Calculated properties

orthorhombic Si₂CN₄ (Aea2, No. 41), In_Si / DD-RSH-CAM / distance from the In atom to its nearest neighbour, N (charge +1): 1.98 Å / displacement of the In atom from the lattice site (charge +1): 0.45 Å / distance from the In atom to its nearest neighbour, N (charge 0): 2.00 Å / displacement of the In atom from the lattice site (charge 0): 0.45 Å / distance from the In atom to its nearest neighbour, N (charge -1): 2.03 Å / displacement of the In atom from the lattice site (charge -1): 0.31 Å
BN (F-43m), In on B's site / r2SCAN (remark: this charge state isn't settled) / distance from the In atom to its nearest neighbour, N (charge 0): 1.90 Å / displacement of the In atom from the lattice site (charge 0): 0.01 Å